DFT (r2SCAN) run on Mg₃SeS₂ (space group Cc), at 300 kelvin finished: phonon frequency at 50% of cumulative κ_lat (grain size 100 nm) = 74 cm^-1, phonon frequency at 90% of cumulative κ_lat (grain size 100 nm) = 173 cm^-1
DFT (r2SCAN) run on holmium oxychloride (space group P4/nmm), at 600 kelvin finished: phonon frequency at 50% of cumulative κ_lat (grain size 100 nm) = 115 cm^-1, phonon frequency at 90% of cumulative κ_lat (grain size 100 nm) = 461 cm^-1
r2SCAN+U run on CuCo₃P₄O₁₆ (space group Pm), at 600 kelvin finished: phonon frequency at 50% of cumulative κ_lat (grain size 100 nm) = 75 cm^-1, phonon frequency at 90% of cumulative κ_lat (grain size 100 nm) = 239 cm^-1
DFT (r2SCAN) run on MgBa₃Sb₂O₉ (space group P3̄m1), at 300 kelvin finished: phonon frequency at 50% of cumulative κ_lat (grain size 100 nm) = 82 cm^-1, phonon frequency at 90% of cumulative κ_lat (grain size 100 nm) = 241 cm^-1
DFT (r2SCAN) run on ytterbium orthovanadate (space group I4₁/amd), at 600 kelvin finished: phonon frequency at 50% of cumulative κ_lat (grain size 100 nm) = 71 cm^-1, phonon frequency at 90% of cumulative κ_lat (grain size 100 nm) = 340 cm^-1
r2SCAN+U run on TbMnO3 (space group Pnma), at 300 K finished: phonon frequency at 50% of cumulative κ_lat (grain size 100 nm) = 82 cm^-1, phonon frequency at 90% of cumulative κ_lat (grain size 100 nm) = 398 cm^-1
r2SCAN+U run on lithium manganate(V) (space group Pmn2₁), at 600 kelvin finished: phonon frequency at 50% of cumulative κ_lat (grain size 100 nm) = 101 cm^-1, phonon frequency at 90% of cumulative κ_lat (grain size 100 nm) = 281 cm^-1
DFT (r2SCAN) run on CaMgGe (space group Pnma), at 600 K finished: phonon frequency at 50% of cumulative κ_lat (grain size 100 nm) = 77 cm^-1, phonon frequency at 90% of cumulative κ_lat (grain size 100 nm) = 140 cm^-1
r2SCAN+rVV10 run on TaCu₃Te₃S (space group R3m), at 600 kelvin finished: phonon frequency at 50% of cumulative κ_lat (grain size 100 nm) = 41 cm^-1, phonon frequency at 90% of cumulative κ_lat (grain size 100 nm) = 62 cm^-1
r2SCAN+rVV10 run on Bi₂Ge₃Se₆ (space group R3m), at 300 kelvin finished: phonon frequency at 50% of cumulative κ_lat (grain size 100 nm) = 53 cm^-1, phonon frequency at 90% of cumulative κ_lat (grain size 100 nm) = 92 cm^-1
r2SCAN+rVV10 run on CaBa₃Se₄ (space group Cmmm), at 300 kelvin finished: phonon frequency at 50% of cumulative κ_lat (grain size 100 nm) = 53 cm^-1, phonon frequency at 90% of cumulative κ_lat (grain size 100 nm) = 99 cm^-1
DFT (r2SCAN) run on ZnPtTeO6 (space group P-31c), at 600 K finished: phonon frequency at 50% of cumulative κ_lat (grain size 100 nm) = 82 cm^-1, phonon frequency at 90% of cumulative κ_lat (grain size 100 nm) = 282 cm^-1
r2SCAN+U run on Sr3Cr2Ge3O12 (space group Ia-3d), at 600 K finished: phonon frequency at 50% of cumulative κ_lat (grain size 100 nm) = 71 cm^-1, phonon frequency at 90% of cumulative κ_lat (grain size 100 nm) = 190 cm^-1
DFT (r2SCAN) run on Ru₂CaBa₃O₉ (space group P3̄m1), at 300 kelvin finished: phonon frequency at 50% of cumulative κ_lat (grain size 100 nm) = 79 cm^-1, phonon frequency at 90% of cumulative κ_lat (grain size 100 nm) = 285 cm^-1
DFT (r2SCAN) run on TiPN₃ (space group Amm2), at 600 kelvin finished: phonon frequency at 50% of cumulative κ_lat (grain size 100 nm) = 186 cm^-1, phonon frequency at 90% of cumulative κ_lat (grain size 100 nm) = 550 cm^-1
DFT (r2SCAN) run on Nd₃Si₂S₈I (space group C2/c), at 300 kelvin finished: phonon frequency at 50% of cumulative κ_lat (grain size 100 nm) = 39 cm^-1, phonon frequency at 90% of cumulative κ_lat (grain size 100 nm) = 159 cm^-1
DFT (r2SCAN) run on AlLaBaO₄ (space group P2₁2₁2₁), at 300 kelvin finished: phonon frequency at 50% of cumulative κ_lat (grain size 100 nm) = 57 cm^-1, phonon frequency at 90% of cumulative κ_lat (grain size 100 nm) = 250 cm^-1
DFT (r2SCAN) run on monoclinic strontium metaniobate, at 600 kelvin finished: phonon frequency at 50% of cumulative κ_lat (grain size 100 nm) = 76 cm^-1, phonon frequency at 90% of cumulative κ_lat (grain size 100 nm) = 282 cm^-1
r2SCAN+rVV10 run on Mo₂TeSeS₂ (space group P3m1), at 600 kelvin finished: phonon frequency at 50% of cumulative κ_lat (grain size 100 nm) = 100 cm^-1, phonon frequency at 90% of cumulative κ_lat (grain size 100 nm) = 162 cm^-1
DFT (r2SCAN) run on Cr₃GaMn₂Se₈ (space group R3̄m), at 300 kelvin finished: phonon frequency at 50% of cumulative κ_lat (grain size 100 nm) = 55 cm^-1, phonon frequency at 90% of cumulative κ_lat (grain size 100 nm) = 139 cm^-1
r2SCAN+U run on WZrO₄ (space group I4₁/amd), at 600 kelvin finished: phonon frequency at 50% of cumulative κ_lat (grain size 100 nm) = 137 cm^-1, phonon frequency at 90% of cumulative κ_lat (grain size 100 nm) = 430 cm^-1
r2SCAN+rVV10 run on Zn₂MgTe₃ (space group Cc), at 300 kelvin finished: phonon frequency at 50% of cumulative κ_lat (grain size 100 nm) = 42 cm^-1, phonon frequency at 90% of cumulative κ_lat (grain size 100 nm) = 87 cm^-1
DFT (r2SCAN) run on BiCuO3 (space group Pnma), at 600 K finished: phonon frequency at 50% of cumulative κ_lat (grain size 100 nm) = 53 cm^-1, phonon frequency at 90% of cumulative κ_lat (grain size 100 nm) = 302 cm^-1
DFT (r2SCAN) run on RuY₂O₆ (space group P2₁/c), at 600 kelvin finished: phonon frequency at 50% of cumulative κ_lat (grain size 100 nm) = 59 cm^-1, phonon frequency at 90% of cumulative κ_lat (grain size 100 nm) = 300 cm^-1